{"compound": "hexagonal CaMg2BN3", "space_group": "P63/mmc", "method": "DFT-PBEsol", "density of states within about 0.4 eV of the Fermi energy [states/eV per atom]": 0.205}
{"compound": "antiperovskite AlTi3N", "method": "DFT-PBEsol", "density of states within about 0.4 eV of the Fermi energy [states/eV per atom]": 0.984, "highest zone-center phonon frequency of the computed cell [cm⁻¹]": 655.4}
{"compound": "Sc3HfAl2Rh6", "space_group": "Immm", "method": "DFT-r2SCAN", "density of states within about 0.4 eV of the Fermi energy [states/eV per atom]": 0.378, "Hill shear modulus [GPa]": 67.85, "VRH Young's modulus [GPa]": 180.3, "highest zone-center phonon frequency of the computed cell [cm⁻¹]": 304.1, "ΔE_mix vs. Fm-3m ScHfRh2 and Fm-3m ScAlRh2 [meV per atom]": 11.65, "Poisson's ratio νH in the Hill approximation": 0.329}
{"compound": "orthorhombic Pd2TiMg", "space_group": "Immm", "method": "DFT-HSE06", "density of states within about 0.4 eV of the Fermi energy [states/eV per atom]": 0.611}
{"compound": "orthorhombic Al4Fe3MnY2C2", "space_group": "Fmmm", "method": "AM05", "density of states within about 0.4 eV of the Fermi energy [states/eV per atom]": 0.637}
{"compound": "orthorhombic Mg3Ca3Ge2O2", "space_group": "Fmm2", "method": "DFT (LDA)", "density of states within about 0.4 eV of the Fermi energy [states/eV per atom]": 0.114, "ΔE_mix vs. Imma Ca3GeO and Imma Mg3GeO [meV per atom]": -1.463}
{"compound": "orthorhombic Mn2CaNP", "space_group": "Cmcm", "method": "DFT (LDA)", "density of states within about 0.4 eV of the Fermi energy [states/eV per atom]": 0.645, "spin polarization near EF [%]": -18.84, "maximum local spin moment [μ_B]": 1.168}
{"compound": "tetragonal Sn8Cu2NiIn", "space_group": "I4/mmm", "method": "DFT-r2SCAN", "density of states within about 0.4 eV of the Fermi energy [states/eV per atom]": 0.453}
{"compound": "Ta2Mo4C3N3", "space_group": "P3m1", "method": "DFT-r2SCAN", "density of states within about 0.4 eV of the Fermi energy [states/eV per atom]": 0.368}
{"compound": "orthorhombic MoTiW2S8", "space_group": "Pmm2", "method": "rVV10", "density of states within about 0.4 eV of the Fermi energy [states/eV per atom]": 0.306, "Hill shear modulus [GPa]": 32.28, "VRH Young's modulus [GPa]": 81.39, "Poisson's ratio νH in the Hill approximation": 0.261}
{"compound": "orthorhombic Pb3Sn2Si3", "space_group": "Amm2", "method": "DFT-HSE06", "density of states within about 0.4 eV of the Fermi energy [states/eV per atom]": 0.118}
{"compound": "trigonal Al2TaTi5C4", "space_group": "P-3m1", "method": "DFT-HSE06", "density of states within about 0.4 eV of the Fermi energy [states/eV per atom]": 0.262}
{"compound": "cubic Cu3HfSe4", "space_group": "P-43m", "method": "optB88-vdW", "density of states within about 0.4 eV of the Fermi energy [states/eV per atom]": 0.688}
{"compound": "orthorhombic ordered NiGe0.5Si0.5", "space_group": "Pmn21", "method": "MS0", "density of states within about 0.4 eV of the Fermi energy [states/eV per atom]": 0.265}
{"compound": "tetragonal SnV", "space_group": "I4/mmm", "method": "DFT-HSE06", "density of states within about 0.4 eV of the Fermi energy [states/eV per atom]": 0.466}
{"compound": "tetragonal Al6NiCo3Ti2", "space_group": "I4mm", "system": "external pressure of 6 GPa", "method": "DFT-r2SCAN", "density of states within about 0.4 eV of the Fermi energy [states/eV per atom]": 0.553}